Simulation summary

PET-MAD-S 1.6 (machine-learned potential) run on 3R-MoTe2, pressure: 1 GPa (remark: doubtful: it includes the strain energy of another functional's geometry) finished: relative enthalpy ΔH (vs. trigonal-prismatic 2H) = -0.220 meV per atom